First-principles data

Calculations on In substituting for Al (next to 6 Al and 6 V) in V2Al3 [P4/m] (1 in 18) with DFT-LDA yield a D(E) averaged from about 0.4 eV below to about 0.4 eV above EF of 0.749 states/eV per atom.

Calculations on Fe_Cu (4-fold site) in cubic SrCu₇O₁₂ [Im3̄] (1 in 14) with GGA-PBEsol yield a substitutional energy of -2.3 eV.

Calculations on orthorhombic V₉Cu [Cmmm] with r2SCAN+rVV10 yield a D(E) averaged from about 0.2 eV below to about 0.2 eV above EF of 1.302 states/eV per atom.

With r2SCAN+rVV10, we obtain for trigonal Ti₆AlSn [P3̄m1] (remark: doubtful: it includes the strain energy of another functional's geometry) a ΔHf of -0.3 eV/atom.

Calculations on normal spinel MgAl₂O₄ with DD-RSH-CAM yield a calculated band gap of 9.3 eV.

Calculations on C substituting for P in HfFeP [Pnma] (1 in 8) with GGA-PBEsol yield a D(E) averaged from about 0.4 eV below to about 0.4 eV above EF of 0.686 states/eV per atom.

Calculations on a (1 0 1)-oriented surface of tetragonal Nb₅Al₃ [I4/mcm] (11.3 Å film) with r²SCAN yield a surface energy σ of 2.3 J/m2.

Calculations on the (11-20) surface of InAl4P4As [R3m] (7.9 Å film) with HSE yield a calculated band gap of 2.0 eV.

With HSE06+D3, we obtain for a two-dimensional (2D) nanosheet of monoclinic BiSBr [P2₁/m] (2 layers) an average distance from each atom to its closest neighbor of 2.760 angstrom, a z_max − z_min of the atomic positions of 9.852 angstrom and a mean interlayer d-spacing of 6.373 angstrom.

With HSE12s, we obtain for Mn_Ca⁰ in a sheet of Ca₂MnBr₆ (27-atom cell) a calculated widest band gap in the vicinity of the Fermi level of 5.366 eV, a calculated energy gap between occupied and unoccupied states of 5.366 eV, a net spin magnetic moment per cell of 20 μB and a largest local spin magnetic moment μ_spin of 4.634 μB.

With PET-OMat-S (machine-learned potential), we obtain for monoclinic HfZrCoSi₂ [C2/m] a VRH shear modulus G of 97.56 GPa, a VRH Young's modulus of 242.9 GPa, a ν_VRH of 0.245, a polycrystalline longitudinal sound velocity of 5.976 km/s, a speed of sound (shear waves, polycrystal) of 3.474 km/s and an elastic-constant Debye temperature TD of 457.2 K.

Calculations on v_W⁰ (site 1 of 2) in orthorhombic W₂Ir₅Pt [Amm2] (32-atom cell) with DFT-LDA yield a D(E) averaged from about 0.4 eV below to about 0.4 eV above EF of 0.587 states/eV per atom.